DFT results

| Compound | Symmetry | System | Theory | Remark | Static relative permittivity | lab value |
|---|---|---|---|---|---|---|
| tetragonal Mg2KInS4 | No. 121 | - | PBEsol | - | 8 | - |
| triclinic Ga4Se3S5 | No. 1 | (001)-plane biaxial strain: +2.4%, cell clamped out of plane | PBEsol | doubtful | 12 | - |
| trigonal NaInSe2 | No. 164 | under biaxial strain of -1% in the (0001) plane | r2SCAN | - | 15 | - |
| tetragonal RbLiWO4 | No. 82 | - | PBEsol | - | 6 | - |
| tetragonal Cs2TiBr5I | No. 107 | under biaxial strain of -1% in the (110) plane | r2SCAN | - | 7 | - |
| monoclinic LaBrI2 | No. 11 | - | r²SCAN+D3(BJ) | - | 10 | - |
| triclinic MgZnSeS | No. 1 | (001)-plane biaxial strain: +2.4%, cell clamped out of plane | r2SCAN | - | 10 | - |
| monoclinic YSc2In2N5 | No. 8 | under biaxial strain of +4.5% in the (001) plane | r2SCAN | - | 132 | - |
| LiAgAl2Te2Se2 | C2 | - | PBEsol | - | 9 | - |
| monoclinic Mg2Sn3O8 | No. 12 | - | r2SCAN | - | 9 | - |
| monoclinic Sr2SnO2SeS | No. 8 | - | PBEsol | - | 18 | - |
| Sr2CdO2ClBr | I4mm | - | r²SCAN+D3(BJ) | - | 17 | - |
| monoclinic K2GaScO4 | No. 10 | - | r²SCAN+D3(BJ) | - | 14 | - |
| triclinic Cs2ZrBr3Cl3 | No. 1 | - | r2SCAN | - | 8 | - |
| Ba4CaTe5 | I4/mmm | - | PBEsol | - | 16 | - |
| cubic SrSiO3 | No. 221 | under 10 GPa | BLYP | - | 22 | SrSiO3 (C2/c) at ambient pressure: static permittivity 7 (approximate value) |
| triclinic Be2Zn3CdSeS3Te2 | No. 1 | - | PBEsol | - | 10 | - |
| hexagonal Na2ZrF6 | No. 189 | - | r2SCAN | - | 10 | - |
| ScPOTeSe2 | P1 | on the lattice of AlPOTeSe2 | PBEsol | doubtful | 14 | - |
| rhombohedral Sr3Be3Sb2AsH3 | No. 146 | - | PBEsol | - | 14 | - |
| trigonal Cs2HfF6 | No. 164 | - | PBEsol | - | 9 | - |
| rhombohedral Sn2O3 | No. 148 | - | r2SCAN | - | 8 | - |
| orthorhombic Zn2PN3 | No. 36 | [100] axis strained uniaxially by -1% | PBEsol | - | 11 | - |
| monoclinic SrCa5As3At3 | No. 8 | under 6 GPa | r2SCAN | - | 10 | - |